First-principles data

crystal	case	functional	remark	result
low-density a-InGaZnO4 model with ρ = 5.24 g·cm⁻³	O atom (bonded to 3 Zn; 3.30 Å from the defect) at an O vacancy holding one H (charge -1; as H on metal; the missing O was bonded to 1 Ga and 2 Zn; nearest metals Zn at 1.6 Å, Ga at 1.7 Å, Zn at 2.1 Å, Zn at 2.8 Å and Zn at 3.7 Å)	LAK on r²SCAN geometries	such values missed their lab check; a learned potential made the glass; it may ionize in a larger cell; metals trap two of the electrons, and in HSE06 such forms are almost never as stable as charge +1	¹⁷O NMR quadrupolar coupling parameter C_Q 3.74 MHz
amorphous Ga2O3	O atom (bonded to 3 Ga at 1.84 to 1.97 Å), defect-free, quenched sample 4	LAK on r²SCAN geometries	such values missed their lab check; a learned potential made the glass	¹⁷O NMR quadrupolar coupling parameter C_Q 4.29 MHz
a-InGaZnO (In:Ga:Zn = 2:2:1)	O atom (bonded to 1 In, 2 Ga and 1 Zn; 3.42 Å from the defect) at interstitial H (charge +1; as a hydroxyl; nearest metals Ga at 2.2 Å, Ga at 2.5 Å, Ga at 2.7 Å, In at 2.8 Å and Ga at 3.3 Å)	HSE06 on r²SCAN geometries	such values missed their lab check; a learned potential made the glass	¹⁷O NMR quadrupolar coupling parameter C_Q 4.98 MHz
amorphous In-Ga-Zn oxide (In:Ga:Zn = 2:1:1)	O atom (bonded to 3 In and 1 Ga; 2.52 Å from the defect) at an O vacancy (charge +2; the missing O was bonded to 3 In and 1 Zn; nearest metals In at 2.2 Å, In at 2.2 Å, In at 2.4 Å, Zn at 2.9 Å and In at 3.6 Å)	DFT-r2SCAN	such values missed their lab check; a learned potential made the glass; includes a lasting rearrangement of the glass	¹⁷O NMR quadrupolar coupling parameter C_Q -2.57 MHz; ηQ 0.89